[GGA-PBEsol] Gd2B3C2 [Cmmm]: plasma frequency per spin channel = 2.5 eV, Fermi-level DOS for each spin direction = 0.16 per eV per atom, electron-phonon coupling strength for carriers of either spin = 0.44, transport e-ph coupling strength for each spin direction = 0.46
[HSE06 + spin-orbit coupling] In2Te2Se [I41md], valence-band holes: Seebeck coefficient S at T = 300 K and doping concentration 1e+18 cm⁻³ = 411 μV K⁻¹, Seebeck coefficient S at T = 300 K and doping concentration 1e+19 cm⁻³ = 228 μV K⁻¹, Seebeck coefficient S at T = 300 K and doping concentration 1e+20 cm⁻³ = 108 μV K⁻¹, Seebeck coefficient S at T = 300 K and doping concentration 1e+21 cm⁻³ = 56 μV K⁻¹